{"formula": "Pt2DyGe2", "sg": "I4/mmm", "xc": "r²SCAN+rVV10", "remark": "4f moments left out", "net spin moment [μB/atom]": 0.00}
{"formula": "CdMg2S3", "sg": "Fdd2", "xc": "DFT (r2SCAN)", "ε_inf": 4.25}
{"formula": "C14 Laves phase Cr2Hf", "xc": "DFT (r2SCAN)", "density [g/cc]": 10.44, "decomposition energy (negative if stable) [meV per atom]": 107, "cohesive energy [eV/atom]": 4.34, "electronic density of states at the Fermi level N(E_F) [per eV per atom]": 0.57, "experimental value": "density 10.2 g/cm³ (C14)"}
{"formula": "Zr3InN2", "sg": "P63/mmc", "xc": "isotropic Eliashberg theory in PBEsol", "superconducting transition temperature from isotropic Eliashberg theory [K]": 6.2}
{"formula": "Cu2MgP2O8", "sg": "P-1", "xc": "r²SCAN+U", "incompressibility [GPa]": 113}
{"formula": "ZnIr3Sm3", "sg": "Cmcm", "xc": "DFT (r2SCAN)", "incompressibility [GPa]": 119}
{"formula": "Ca4GeO6", "sg": "R-3c", "xc": "G0W0 with spin-orbit coupling", "calculated energy gap [eV]": 6.05}
{"formula": "hexagonal Mn3Ge", "sg": "P63/mmc", "case": "(20-21) surface", "xc": "DFT (r2SCAN)", "vacuum work function [eV]": 4.21}
{"formula": "GaScO3", "sg": "P63cm", "xc": "DFT (r2SCAN)", "lattice thermal conductivity along the most conductive direction at 300 K (BTE, r2SCAN) [W/(m K)]": 13.40, "lattice thermal conductivity enhancement on isotopic purification at 300 K (r2SCAN) [%]": 1.89}
{"formula": "Ag3Pd6Sb", "sg": "P21/m", "xc": "DFT (r2SCAN)", "width of the spectral range with hyperbolic behavior [eV]": 0.00, "CIELAB chroma": 5.9, "L* colour parameter": 82, "red–green coordinate a*": -1, "CIELAB b*": 6, "lowest plasma energy E_p over electric-field directions [eV]": 3.41}
{"formula": "RhLiTe2", "sg": "P-3m1", "xc": "r²SCAN+rVV10", "atomic volume [A^3/atom]": 21.4}
{"formula": "Ga3PtSc4", "sg": "Im-3m", "xc": "DFT (r2SCAN)", "density [g/cc]": 6.58, "decomposition energy (negative if stable) [meV per atom]": 64, "cohesive energy [eV/atom]": 4.58, "electronic density of states at the Fermi level N(E_F) [per eV per atom]": 0.68}